{"formula": "chalcopyrite SnZnSb2", "case": "(110) surface plane", "xc": "RPA, on RPBE's structures", "ΔE_ads of CO at the RPA level [eV]": -0.06}
{"formula": "Pt2CuSn4", "sg": "R-3m", "xc": "r²SCAN+rVV10", "net magnetic moment μ [μB/atom]": 0.00}
{"formula": "beta-ZnC2O4", "xc": "r²SCAN+rVV10", "modulus of rigidity (G) [GPa]": 40, "modulus of elasticity in tension [GPa]": 98}
{"formula": "hexagonal InHf2N", "sg": "P63/mmc", "case": "S interstitial (S_i)", "xc": "DFT-r2SCAN", "remark": "with one N atom pushed out of its site, with the framework broken", "interstitial sulfur binding energy [eV]": -1.41}
{"formula": "hexagonal V6ScGe6", "sg": "P6/mmm", "xc": "DFT-r2SCAN", "fully quasi-harmonic mean linear thermal expansivity at T = 300 K computed with r2SCAN [ppm/°C]": 12.7, "proportion of the positive part of the thermal expansion coefficient α at 300 K cancelled by phonons with Grüneisen parameter γ < 0, from the r2SCAN functional [%]": 0.00}
{"formula": "tetragonal Al2IrMn", "sg": "P4/mmm", "case": "(110) surface plane", "xc": "DFT-r2SCAN", "surface formation energy [J m-2]": 1.90}
{"formula": "trigonal Ti6CN", "sg": "P-31c", "xc": "DFT-PBEsol", "D_calc [g cm⁻³]": 4.73, "decomposition energy (negative if stable) [meV atom⁻¹]": 63, "total density of states (TDOS) at E_F [per eV per atom]": 0.87}
{"formula": "L10 GaTi", "xc": "DFT (LDA)", "modulus of rigidity (G) [GPa]": 80, "modulus of elasticity in tension [GPa]": 202}